Calculated properties

CaFe3Si4O12 (space group C2, #5) | r2SCAN+U | theoretical density 3.80 g/cc
Ba8Y4CuW3O24 (space group I4/mmm, #139) | r²SCAN | theoretical density 6.80 g/cc
Cs9GaO4 (space group I4/mcm, #140) | r2SCAN+rVV10 | theoretical density 2.96 g/cc
SrHo2CuO5 (space group Pnma, #62) | r²SCAN | theoretical density 7.94 g/cc
C10H20N2O6 (space group P21/c, #14) | r2SCAN+rVV10 | theoretical density 1.37 g/cc
Ba2Au4In3Sn (space group P-4m2, #115) | r²SCAN | theoretical density 9.59 g/cc
tetragonal YTaO4 (space group I41/a, #88) | r²SCAN (remark: elastically unstable) | theoretical density 7.49 g/cc [measured: YTaO4 (phase not stated): density = 7.5 g/cm³ (Nb-activated phosphor)]
CaYNiS3 (space group Cmcm, #63) | r²SCAN (remark: elastically unstable) | theoretical density 3.85 g/cc
SrAu6Zn (space group P4/mmm, #123) | r²SCAN (remark: elastically unstable) | theoretical density 13.3 g/cc
LiSrWF8 (space group I-4, #82) | r2SCAN+U | theoretical density 4.94 g/cc
ZnCoCm2O6 (space group R-3) | r2SCAN+U | theoretical density 10.56 g/cc | net magnetic moment 0.00 μB per formula unit | formation energy per atom including spin-orbit coupling -2.433 eV per atom
Ge2Te2S (space group Cmc21, #36) | r2SCAN+rVV10 (remark: elastically unstable) | theoretical density 5.61 g/cc